DFT results

DD-RSH-CAM gives BaCaTe2 (barium calcium telluride) (P6_3/mmc) a theoretical lowest direct bandgap of 3.164 eV.

hybrid DFT (HSE06) gives Zn3Ga2Se6 (zinc gallium selenide) (R3) (+1% uniaxial strain along [0001]) a theoretical lowest direct bandgap of 2.257 eV.

Measurements on unstrained Te (P3121) find a band gap of 0.32 eV (298 K). hybrid DFT (HSE06) predicts that Te (P3121) (-0.5% uniaxial strain along [0001]) has a theoretical lowest direct bandgap of 1.138 eV.

HISS+SOC gives Mg2Nb2S7 (C2/m) a theoretical lowest direct bandgap of 1.935 eV and a harmonic mean of the directional hole effective masses of 0.985 mₑ.

hybrid DFT (HSE06) gives BaCaN12 (Pm) a theoretical lowest direct bandgap of 5.061 eV.

BEEF-vdW gives Cs2BaCaZnSe4 (Cm) a theoretical lowest direct bandgap of 1.573 eV.

DFT (r2SCAN) gives LuS2 (C2/m) a theoretical lowest direct bandgap of 2.444 eV.

r2SCANh gives CsRbCaBr4 (I4mm) a theoretical lowest direct bandgap of 5.655 eV.

DFT (r2SCAN) gives In4GaAs2P3 (R3m) a theoretical lowest direct bandgap of 0.314 eV.

hybrid DFT (HSE06) gives Y2Se2Te (Immm) a theoretical lowest direct bandgap of 2.620 eV.

DFT (PBEsol) gives Al5AsSb4 (Imm2) a theoretical lowest direct bandgap of 0.913 eV.

hybrid DFT (HSE06) gives Rb2LaScS4 (P2/m) a theoretical lowest direct bandgap of 3.006 eV.

TM gives Mg3TaN3 (Cmcm) (remark: doubtful: the gap is so narrow that the bands may be crossed or inverted) a theoretical lowest direct bandgap of 0.111 eV.

revTPSS gives MgCu2Te2 (R-3m) a theoretical lowest direct bandgap of 0.778 eV.

DFT (PBEsol) gives Cd4MgTe5 (cadmium magnesium telluride) (Imm2) a theoretical lowest direct bandgap of 0.943 eV.

vdW-DF-cx predicts that Cu2MgGeTe4 (I-42m) (remark: doubtful: the gap is so narrow that the bands may be crossed or inverted) has a theoretical lowest direct bandgap of 0.067 eV.

PBEsol0 predicts that In3Ga2P2As3 (R3m) has a theoretical lowest direct bandgap of 1.379 eV.

hybrid DFT (HSE06) predicts that kesterite-type Cu2ZnGeTe4 (-2% uniaxial strain along [100]) has a theoretical lowest direct bandgap of 0.694 eV.

hybrid DFT (HSE06) predicts that SrGe2S3 (P-3m1) has a theoretical lowest direct bandgap of 1.452 eV and a harmonic mean of the directional hole effective masses of 0.283 mₑ.

DFT (LDA) gives K2CdGeS4 (I-4) (on the lattice of K2CdGeSe4) a theoretical lowest direct bandgap of 1.895 eV.

DFT (PBEsol) predicts that Ge4SnSSe4 (R3m) (+2.25% uniaxial strain along [1-100], other dimensions held) has a theoretical lowest direct bandgap of 0.472 eV.

DFT (r2SCAN) gives GeSi2 (I41/amd) (+1.6% biaxial strain in the (001) plane) a theoretical lowest direct bandgap of 0.426 eV.

hybrid DFT (HSE06) predicts that PdPbCl6 (palladium lead chloride) (R-3m) has a theoretical lowest direct bandgap of 1.765 eV.

GW (G0W0 from r2SCAN) gives MgZn3Se3Te (P3m1) a theoretical lowest direct bandgap of 1.868 eV.